Simulation summary

H in Pd with 1000 ppm vacancies at 100 °C by our DFT code (LDA) -> migration barrier 0.323 eV, trap binding energy (EB) 0.201 eV, log10 of the apparent Sieverts' law constant in mol/(m³ Pa^0.5) 6.19, log10 of the permeability in mol m⁻¹ s⁻¹ Pa^(−1/2) -5.337
H in Al containing 100 ppm of vacancies at 260 °C by PBE -> migration barrier 0.152 eV, trap binding energy (EB) 0.340 eV
hydrogen at 280 °C in tungsten with 8 ppm added titanium by our DFT code (LDA) -> migration barrier 0.152 eV, trap binding energy (EB) 0.299 eV, log10 D_eff (D_eff in m²/s) -8.444, log10 of the permeability in mol m⁻¹ s⁻¹ Pa^(−1/2) -15.01
hydrogen at 150 °C in copper with 100 ppm added yttrium by PBE -> migration barrier 0.355 eV, trap binding energy (EB) 0.215 eV
H in Rh with 220 ppm Ir at 165 °C by VASP (PBEsol) -> migration barrier 0.554 eV, trap binding energy (EB) -0.00733 eV, log10 D_eff (D_eff in m²/s) -12.67, log10 of the permeability in mol m⁻¹ s⁻¹ Pa^(−1/2) -13.99
hydrogen at 150 °C in copper with 100 ppm added titanium by our DFT code (LDA) -> migration barrier 0.406 eV, trap binding energy (EB) 0.118 eV
H in Cu with 100 ppm Mo at 240 °C by PBE -> migration barrier 0.355 eV, trap binding energy (EB) 0.248 eV
²H at 195 °C and +0.8 GPa in copper with 3000 parts per million of zirconium impurity by our DFT code (LDA) (remark: positive pressure is hydrostatic tension) -> migration barrier 0.391 eV, trap binding energy (EB) 0.110 eV, log10 D_eff (D_eff in m²/s) -10.72
H in Al with 1000 ppm Y at 150 °C by PBE -> migration barrier 0.152 eV, trap binding energy (EB) 0.236 eV
H in W containing 200 ppm Zr at 280 °C and +0.8 GPa by PBE (remark: positive pressure is hydrostatic tension) -> migration barrier 0.158 eV, trap binding energy (EB) 0.268 eV
hydrogen in tungsten with a vacancy concentration of 25 ppm at −1 GPa and 500 °C by PBE (remark: positive pressure is hydrostatic tension) -> migration barrier 0.160 eV, trap binding energy (EB) 1.30 eV